DFT results

compound	symmetry	method	remark	ΔEf [eV per atom]
B1 Ca1 N2 Na1	I-4m2	r2SCAN meta-GGA	-	-1.06
Al1 As1 Ga2 N2	P3m1	r2SCAN meta-GGA	-	-0.45
Hf1 Mo1 P3 Ta1	R3	r2SCAN meta-GGA	-	-1.00
Hf3TaC2N2	Cmmm	DFT (PBEsol)	-	-1.33
Pd6 W1 Zn1	P4/mmm	DFT-LDA	doubtful: it includes the strain energy of another functional's geometry	-0.25
Cd2 P1 Sb3 Sn2	C2	LAK	doubtful: it includes the strain energy of another functional's geometry	-0.12
LuTiAl6	P4/mmm	SCAN	doubtful: it includes the strain energy of another functional's geometry	-0.42
Ag1 Ni1 Te1	F-43m	PET-OMat-S (machine-learned potential)	-	-0.05
Ag1 Br2 Cs1	R-3m	r2SCAN+rVV10+SOC	-	-1.32
Ta2Hf3VC3	P3m1	DFT (PBEsol)	-	-0.57
Au2 Ir1 Zn3 Zr3	P-62m	HSE06 hybrid DFT	-	-0.54
Cu1 Ga2 Li1 Se4	I-42m	OFR2	-	-0.72
BaSiCl5F	I4mm	AM05	-	-1.88
Al7 Pd5	I4mm	HSE06 hybrid DFT	-	-0.79
CsHTe	P21/m	DFT-LDA	doubtful: it includes the strain energy of another functional's geometry	-0.55
Cd1 O8 S2 Sr1	R-3	r2SCAN+D4	-	-2.02